Formula & System & Method & Remark & log10 of the uptake selectivity for Cu(111) over SiOCH (ratio of rates) at 150 °C & log10 of the uptake selectivity for Cu(111) over SiOCH (ratio of rates) at 250 °C & log10 of the uptake selectivity for Cu(111) over SiOCH (ratio of rates) at 350 °C \\
\hline
pristine Cu(111) against a methylated amorphous SiO2 model of SiOCH bearing 2.8 Si-CH3 and 1.4 OH groups per nm² & initial uptake of RuO4 after the inhibitor acetylacetone (enol) (100 Pa; a layer with a one-molecule gap in each cell wherever it stays), precursor partial pressure 10 Pa & transition-state theory on rev-vdW-DF2//r²SCAN+rVV10 (no better than guessing on published processes) & this method missed its lab check on sticking probabilities; first steps on ideal surfaces, not a film's selectivity; one patch of a glass that a learned potential made; the slab may have a lower form; this approach missed its lab check on selectivity; uptake on Cu(111) may be too high; uptake on SiOCH may be too low & 13.8 & 11.9 & 10.6 \\